Calculated properties

When initially clean monoclinic HfO2(-111) with 5.3 HCl per nm² adsorbed (1.31 nm² surface cell) is calculated with rev-vdW-DF2//r2SCAN+rVV10 (remark: a rebuilt layer, which a real surface needn't reach), the modification-induced vacuum level shift, measured against the potential deep inside the slab is 0.58 eV. We ran r2SCAN+rVV10 on surface-hydroxylated hexagonal La2O3(0001) with a rearranged, OH-bearing structure, after replacement of 7.5 × 10¹⁴ OH/cm² with Br (1.20 nm² surface cell) (remark: a rebuilt layer, which a real surface needn't reach) and found that its modification-induced vacuum level shift, measured against the potential deep inside the slab is 1.62 eV. When the fluorinated (111) surface of bixbyite In2O3 with 3.4 bridging F atoms per nm², following adsorption of 1.1 HF per nm² (1.78 nm² surface cell) is calculated with RPBE//r2SCAN+rVV10 (remark: a rebuilt layer, which a real surface needn't reach), the modification-induced vacuum level shift, measured against the potential deep inside the slab is -0.03 eV. When 4H-SiC(0001), with one H on each top Si atom, after replacing 6.1 H per nm² by F (0.98 nm² surface cell) is calculated with HSE06//r2SCAN+rVV10 (remark: on the hexagonally stacked one of this polytype's two terraces; r2SCAN+rVV10 missed its lab check on level shifts), the modification-induced vacuum level shift, measured against the potential deep inside the slab is 1.23 eV. We ran r2SCAN+rVV10 on a restructured fluorinated (-111)-oriented monoclinic ZrO2 surface with F, after exchanging 1.5 × 10¹⁴ O atoms/cm² for 2 F apiece (1.33 nm² surface cell) (remark: a rebuilt layer, which a real surface needn't reach) and found that its modification-induced vacuum level shift, measured against the potential deep inside the slab is -0.49 eV. When Si0.5Ge0.5(100)-(2×1), with one H on each dimer atom, after replacing 1.6 H per nm² by F (1.23 nm² cell) is calculated with rev-vdW-DF2//r2SCAN+rVV10 (remark: one random arrangement of the alloy; r2SCAN+rVV10 missed its lab check on level shifts), the modification-induced vacuum level shift, measured against the potential deep inside the slab is 0.33 eV. We ran r2SCAN+rVV10 on initially clean Si(100)-p(2×2) with buckled dimers after adsorption of 13.5 Cl atoms per nm² (1.18 nm² surface cell) (remark: a rebuilt layer, which a real surface needn't reach; this method missed its lab check on level shifts) and found that its modification-induced vacuum level shift, measured against the potential deep inside the slab is 0.69 eV. When F-covered GaN(10-10) at a coverage of 18.3 F atoms/nm², starting from the clean surface (0.99 nm² surface cell) is calculated with RPBE//r2SCAN+rVV10 (remark: a rebuilt layer, which a real surface needn't reach), the modification-induced vacuum level shift, measured against the potential deep inside the slab is 2.72 eV.